First-principles data

Q: What does DFT (r2SCAN) give for the (100) surface of FeIr2Ni (I-4m2) (5.5 Å film) (remark: doubtful: it includes the strain energy of another functional's geometry)?
A: The E_surf is 2.71 J/m2.

Task: estimate the EAM (force field) result for the (100) surface plane of Fe3Co intermetallic (P4/nmm) (4.2 Å thick).
Answer: E_surf 1.84 J/m2

Task: estimate the DFT-LDA result for a (100)-oriented Mg2ZnS2Se surface (Cmc21) (17.9 Å thick) (remark: doubtful: it includes the strain energy of another functional's geometry).
Answer: E_surf 0.65 J/m2

Q: What does DFT-LDA give for the (001) surface plane of trinickel aluminide (Ni3Al) (Pmmn) (8.6 Å thick) (remark: doubtful: it includes the strain energy of another functional's geometry)?
A: The E_surf is 2.38 J/m2.

Task: estimate the HSE12s result for the (010) surface of Sr6SeTe5 (C2/m) (6.9 Å film) (remark: doubtful: it includes the strain energy of another functional's geometry).
Answer: E_surf 0.64 J/m2

Q: What does DFT (PBEsol) give for the (001) surface plane of barium silver iodide BaAgI3 (C2/m) (5.1 Å thick)?
A: The E_surf is 0.10 J/m2.

Task: estimate the vdW-DF2 result for the (11-20) surface plane of SrYAu2Zn2 intermetallic (P-3m1) (4.5 Å thick) (remark: doubtful: it includes the strain energy of another functional's geometry).
Answer: E_surf 0.68 J/m2

Q: What does PET-OMAD-S (machine-learned potential) give for the (10-10) surface plane of YScPd intermetallic (P-62m) (6.1 Å thick)?
A: The E_surf is 1.22 J/m2.

Q: What does hybrid DFT (HSE06) give for the (101) surface of Ti3Ir2Pd (P4/mmm) (11.1 Å film) (remark: doubtful: it includes the strain energy of another functional's geometry)?
A: The E_surf is 2.28 J/m2.

Task: estimate the DFT (r2SCAN) result for the (10-10) surface plane of LaRhGa intermetallic (P-62m) (12.3 Å thick).
Answer: E_surf 1.12 J/m2

Task: estimate the MACE-MPA-0 (machine-learned potential) result for the (11-20) surface of Hf4AuGeN2 (P-6m2) (4.8 Å film).
Answer: E_surf 1.56 J/m2

Task: estimate the DFT (r2SCAN) result for the (010) surface plane of scandium tungsten oxide ScWO4 (Cmmm) (10.4 Å thick).
Answer: E_surf 0.80 J/m2